Simulation summary

crystal & space group & case & method & remark & result \\
\hline
ordered Rb0.5K0.5C(010) surface & Pnma, No. 62 & 14.3 Å thin film & r2SCAN+D3(BJ)-ATM & - & ionization energy 3.74 eV \\
Fe2P2O7 & C2/m & (010) surface, 8.0 Å film & DFT (PBEsol) & - & largest spin moment on one atom 3.395 μB \\
CsHg2TlTe4 & I222, No. 23 & - & PBEsol+D3(BJ) & doubtful: it relaxed to a cell whose proportions differ from the given one's by over 8% & energy of formation -0.24 eV/atom \\
TiTaN & P3m1, No. 156 & - & DFT (r2SCAN) & - & lattice constant a 3.027 Å; lattice constant c 4.836 Å \\
Ti2W3(0001) surface & R-3m, No. 166 & 13.7 Å thin film & DFT (LDA) & doubtful: it includes the strain energy of another functional's geometry & surface energy 3.15 J/m2 \\
YSeO3F & P21/c & H substituting for O (3-fold site), 1 in 12 & HISS & - & theoretical widest gap near the Fermi level 2.366 eV; theoretical gap between filled and empty levels 2.366 eV; net spin moment of the cell 1 μB \\
GaNbO4 & I41md, No. 109 & - & HSEsol & - & theoretical smallest direct gap 3.421 eV \\
ZrNb2Si2C5 & P3m1, No. 156 & B atom occupying a Si lattice site (B(Si)) (site 2 of 2), on 1 of 8 sublattice sites & DFT (PBEsol) & - & density of states within about 0.4 eV of the Fermi level 0.277 states/eV per atom \\
SrNi4Ga2 & I4/mcm & - & MACE-MPA-0 (machine-learned potential) & - & lowest optical phonon at the zone centre (negative if imaginary) 53.96 cm⁻¹ \\
Lu2SnTe & I-42d, No. 122 & - & OFR2 & - & volume 38.1 Å³/atom \\
SnSiBi2Te6 & P31m, No. 157 & - & DFT (LDA) & doubtful: the gap is so narrow that the bands may be inverted & mean electron mass 0.08 m_e \\
MgZn5O6(100) surface & C2/m, No. 12 & 6.4 Å thin film & DFT (LDA) & doubtful: it includes the strain energy of another functional's geometry & surface energy 1.00 J/m2 \\
MgYSc & P4/nmm & (001) surface, 13.8 Å film & DFT (r2SCAN) & - & mean distance to the nearest neighbour 3.261 Å; distance between the film's outermost nuclei 11.44 Å; shortest distance between two atoms 3.114 Å \\
FeNi6Zn & P4/mmm, No. 123 & neutral Ni monovacancy (V(Ni)) (next to 4 Fe and 8 Ni), 32-atom supercell & PBEsol+DMFT & - & largest lasting moment of a d shell in the paramagnet 2.466 μB; largest instantaneous moment of a d shell 2.712 μB \\
NbWB & Cmcm & (100) surface, 9.7 Å film & BEEF-vdW & - & density of states within about 0.2 eV of the Fermi level 0.658 states/eV per atom \\
OsSi2(110) surface & Cmce, No. 64 & 9.5 Å thin film & DFT (PBEsol) & doubtful & work function 4.84 eV \\